Computed values

When a complex of a sulfur atom occupying an oxygen lattice site and an iron atom occupying a gallium lattice site in monoclinic Ga2O3 (charge 0, spin 5/2, on the O site with 3 Ga at a mean 1.91 Å and the Ga site with 6 O at a mean 2.00 Å, about C1 symmetry, nucleus: Fe with 5 O at 1.94 to 2.15 Å and 1 S at 2.31 Å, part of the defect and with the most spin) is calculated with PBEsol on HSE06 geometries (remark: transition-metal guests' couplings missed their lab check; the orbital term is left out, and may be large), the ⁵⁷Fe Fermi contact coupling is -15.5 MHz and the iron-57 axial hyperfine constant (A∥ − A_iso)/2 is -0.44 MHz.